Computed values

| Crystal | Case | Theory | Remark | Result |
|---|---|---|---|---|
| bare monoclinic HfO2(001) | C atom (bonded to 3 H and C; one of 4 alike) of intact adsorbed Si(OEt)4, coverage 0.95 per nm² | HSE06 ΔSCF on r2SCAN+rVV10 geometries | its lab check passed, but had no case like this; the surface is metastable, as it has a lower form; partly dissociated, with a bond stretched by over 18%; at best metastable, as a reacted form is lower | C 1s binding energy (referenced to the vacuum level of the adsorbate-free surface, calibrated to one measured line) 290.45 eV |
| amorphous SiO2 with 4.1 OH per nm² | F atom (in F2Si; bonded to Si; one of 2 alike) of the adsorbed product of the step O-H* + O-SiF3* → (O)2SiF2* + HF (earlier: SiF4 binds at O-H and loses F as HF), coverage 0.69 per nm² | r2SCAN on r2SCAN+rVV10 geometries | one small patch, and a learned potential made the glass; the surface is metastable, as it has a lower form; the product may have lower forms | Bader atomic charge q(F) in the electronic ground state -0.82 e; final-state Bader charge of F, including the core-hole charge 0.02 e; Bader electrons gained by the adsorbate upon core-hole creation (overestimates the charge transfer) 0.15; full span of initial-state F 1s XPS shifts within the set of like atoms (highest − lowest) 0.34 eV |